## bare non-crystalline InGaZnO4, Ga atom (in C4H10Ga; bonded to 2 C, and to 2 O of the surface) of reacted GaEt3 (split into C4H10Ga (on O) and C2H5 (on Ga)), θ = 0.86 nm⁻²
PBEsol ΔSCF on r2SCAN+rVV10 geometries results
remark: its lab check passed, but had no case like this; one small patch, and a learned potential made the glass; its calibration, in a metal, may not carry over; other products may be lower
Ga 2p3/2 binding energy (referenced to the vacuum level of the adsorbate-free surface, calibrated to one measured line): 1122.03 eV

## bare (010)-oriented β-Ga2O3 surface, surface Ga atom (bonded to 3 O, and to O of the adsorbate; 0.1 Å below the adsorbate-free surface's top heavy atom; Ga-O 1.76 to 1.87 Å, Ga-adsorbate O 1.92 Å) beside reacted acetic acid (split into C2H3O2 (on Ga) and H (on O)), θ = 0.73 nm⁻²
PBEsol ΔSCF on r2SCAN+rVV10 geometries results
remark: its lab check passed, but had no case like this; the surface is metastable, as it has a lower form; its calibration, in a metal, may not carry over; other products may be lower
Ga 2p3/2 binding energy (referenced to the vacuum level of the adsorbate-free surface, calibrated to one measured line): 1122.84 eV

## clean GaN(10-10), surface Ga atom (bonded to 3 N, and to Cl of the adsorbate; 0.1 Å below the adsorbate-free surface's top heavy atom; one of 3 alike) beside the adsorbed product of the step HfCl4 → HfCl3* + Cl*, θ = 1.01 nm⁻²
HSE06 ΔSCF on r2SCAN+rVV10 geometries results
remark: its lab check passed, but had no case like this; its calibration, in a metal, may not carry over; the product may have lower forms
Ga 2p3/2 binding energy (referenced to the vacuum level of the adsorbate-free surface, calibrated to one measured line): 1121.94 eV

## GaAs(100)-(2×2), ending in As-S pairs
PBEsol ΔSCF on r2SCAN+rVV10 geometries results
remark: its lab check passed, but had no case like this; its calibration, in a metal, may not carry over
binding energy E_b of the 2p3/2 level of interior gallium approximately 6 Å deep (with respect to the vacuum level, aligned to one measured peak): 1121.87 eV
binding energy E_b of the 3d5/2 level of interior arsenic approximately 6 Å deep (with respect to the vacuum level, aligned to one measured peak): 46.09 eV